DFT results

DD-PBE0 on HSE06 geometries predicts that As on Si's site next to Cl on C's site in 4H-SiC in P63mc (4H polytype, charge -1, spin 1/2, on the hexagonal site of C and the hexagonal site of Si, about C1 symmetry, nucleus: Si with 4 C at 1.88 to 1.89 Å, 2.66 Å from the atom with the most spin) has a spin density integrated over the atom's Voronoi cell of 0.060 electrons.